Simulation summary

r2SCAN predicts that RuIr2 (I4/mmm) has a real relative permittivity (n² − k²) at 633 nm of -24 and an imaginary part of the dielectric function at 633 nm of 41. r2SCAN+rVV10 gives tetragonal Y₁₀C₃Bi₄ (I4/mmm, no. 139) a real relative permittivity (n² − k²) at 633 nm of 2.1 and an imaginary part of the dielectric function at 633 nm of 6.3. r2SCAN gives tetragonal Nb₂VRu₃ (P4/mmm, no. 123) a real relative permittivity (n² − k²) at 633 nm of 5.9 and an imaginary part of the dielectric function at 633 nm of 37. r2SCAN predicts that cubic YMgPtCu (F4̄3m, no. 216) has a real relative permittivity (n² − k²) at 633 nm of -7.9 and an imaginary part of the dielectric function at 633 nm of 6.4. r2SCAN predicts that hexagonal Ta₄C₂SbAs (P6̄m2, no. 187) has a real relative permittivity (n² − k²) at 633 nm of -3.0 and an imaginary part of the dielectric function at 633 nm of 27. r2SCAN predicts that SrPd2Pt3 (P6/mmm) has a real relative permittivity (n² − k²) at 633 nm of -9.8 and an imaginary part of the dielectric function at 633 nm of 22. r2SCAN predicts that cubic BaOsO₃ (Pm3̄m, no. 221) has a real relative permittivity (n² − k²) at 633 nm of 0.44 and an imaginary part of the dielectric function at 633 nm of 0.81. r2SCAN+rVV10 gives rhombohedral InGa₅As₄ (R3m, no. 160) a real relative permittivity (n² − k²) at 633 nm of 12 and an imaginary part of the dielectric function at 633 nm of 6.4. r2SCAN predicts that TiTaNb2C4 (P2/m) has a real relative permittivity (n² − k²) at 633 nm of -0.24 and an imaginary part of the dielectric function at 633 nm of 9.8. r2SCAN gives orthorhombic YScCu₃ (Cmcm, no. 63) a real relative permittivity (n² − k²) at 633 nm of -12 and an imaginary part of the dielectric function at 633 nm of 9.3. r2SCAN gives rhombohedral SrCa₂Zn₂In₂ (R3̄m, no. 166) a real relative permittivity (n² − k²) at 633 nm of -4.2 and an imaginary part of the dielectric function at 633 nm of 26. r2SCAN predicts that cubic Sc₂CoCu (Fm3̄m, no. 225) has a real relative permittivity (n² − k²) at 633 nm of -1.0 and an imaginary part of the dielectric function at 633 nm of 18. r2SCAN gives Heusler LiPd₂Ge (Fm3̄m, no. 225) a real relative permittivity (n² − k²) at 633 nm of -6.6 and an imaginary part of the dielectric function at 633 nm of 5.3. r2SCAN predicts that orthorhombic Hf₂Rh₅P (Pbam, no. 55) has a real relative permittivity (n² − k²) at 633 nm of 12 and an imaginary part of the dielectric function at 633 nm of 25. r2SCAN predicts that Hf2ZrTiN4 (P2/m) has a real relative permittivity (n² − k²) at 633 nm of -13 and an imaginary part of the dielectric function at 633 nm of 3.9. r2SCAN gives orthorhombic BaCaAu₃ (Cmcm, no. 63) a real relative permittivity (n² − k²) at 633 nm of -3.8 and an imaginary part of the dielectric function at 633 nm of 11. r2SCAN predicts that orthorhombic Pd₃GaSn₂ (Cmcm, no. 63) has a real relative permittivity (n² − k²) at 633 nm of -10 and an imaginary part of the dielectric function at 633 nm of 12. r2SCAN predicts that tetragonal ScPt₂In₇ (I4/mmm, no. 139) has a real relative permittivity (n² − k²) at 633 nm of -4.7 and an imaginary part of the dielectric function at 633 nm of 21. r2SCAN predicts that tetragonal TiVW (P4/nmm, no. 129) has a real relative permittivity (n² − k²) at 633 nm of -2.2 and an imaginary part of the dielectric function at 633 nm of 23. r2SCAN predicts that CaLaMg4Pt2 (Amm2) has a real relative permittivity (n² − k²) at 633 nm of -7.0 and an imaginary part of the dielectric function at 633 nm of 15. r2SCAN gives cubic V₆RhGe (Pm3̄, no. 200) a real relative permittivity (n² − k²) at 633 nm of -11 and an imaginary part of the dielectric function at 633 nm of 35. r2SCAN gives orthorhombic La₂Ru (Pnma, no. 62) a real relative permittivity (n² − k²) at 633 nm of 7.1 and an imaginary part of the dielectric function at 633 nm of 20. r2SCAN+rVV10 predicts that monoclinic Y₄GaGeTe₂ (P2/m, no. 10) has a real relative permittivity (n² − k²) at 633 nm of 3.9 and an imaginary part of the dielectric function at 633 nm of 8.2. r2SCAN gives monoclinic V₉Ir (C2/m, no. 12) a real relative permittivity (n² − k²) at 633 nm of -1.7 and an imaginary part of the dielectric function at 633 nm of 28.